r²SCAN+rVV10 predicts that C16H14O6Zn (P21) has an elastic stiffness C11 of 21.3 GPa, an elastic stiffness C12 of 12.9 GPa, an elastic stiffness C13 of 14.2 GPa, an elastic stiffness C22 of 33.2 GPa, an elastic stiffness C23 of 7.0 GPa and an elastic stiffness C33 of 71.4 GPa.

r2SCAN gives monoclinic BiLa2O5 (C2) an elastic stiffness C46 of -14.3 GPa.

r2SCAN predicts that orthorhombic Al2Ag10Ca (Fmmm) has an elastic stiffness C44 of 43.1 GPa, an elastic stiffness C55 of 25.4 GPa and an elastic stiffness C66 of 20.0 GPa.

r²SCAN+rVV10 predicts that triclinic C2H7O8P2Yb (P-1) has an elastic stiffness C45 of -5.4 GPa, an elastic stiffness C46 of 0.3 GPa and an elastic stiffness C56 of 5.7 GPa.